TbNi4Au (F-43m): calculated and measured properties

Lattice constant a. Measurements give 7.074 Å (MgSnCu4 type, X-ray powder diffraction) and 7.094 Å (MgSnCu4 type, X-ray diffraction). Calculations give 6.846 Å with DFT-PBEsol.